Calculated properties

crystal  space group  method  volume [Å³/atom]
In1 Si2 Sr2  P4/mbm  DFT-r2SCAN  26.5
CaMg4Pt2  P42/mnm  DFT-r2SCAN  20.6
S5 Sb2 Sr2  Ima2  r2SCAN+rVV10  27.6
YRhB4  I4/mmm  DFT-r2SCAN  10.8